Simulation summary

With r2SCAN meta-GGA, we obtain for As2Mn2Zn in P-3m1 a net magnetic moment μ of 1.72 μ_B/atom. With r2SCAN0, we obtain for skutterudite P12PrRu4 (remark: 4f moments left out) a net magnetic moment μ of 0.03 μ_B/atom. Calculations on rock salt CNb in Fm-3m with HSE06+D3 yield a net magnetic moment μ of 0.00 μ_B/atom. With BEEF-vdW, we obtain for CuV2S4 in Fd-3m a net magnetic moment μ of 0.43 μ_B/atom. As measured, YbFeO3 (Pnma) has a saturation moment per atom of 0.009 μB (orthoferrite, in a saturating field, weak ferromagnetic moment of canted antiferromagnet). Calculations on orthoferrite YbFeO3 in Pnma with revPBE (remark: in its own antiferromagnetic order) yield a net magnetic moment μ of 0.00 μ_B/atom. Calculations on CdEuGeS4 in Ama2 with PBE0 (remark: in its own antiferromagnetic order) yield a net magnetic moment μ of 0.00 μ_B/atom. Calculations on B2 IrLu in Pm-3m with revPBE yield a net magnetic moment μ of 0.00 μ_B/atom. With DFT (PBE), we obtain for As2Mn2Sr in P-3m1 (remark: in its own antiferromagnetic order) a net magnetic moment μ of 0.00 μ_B/atom.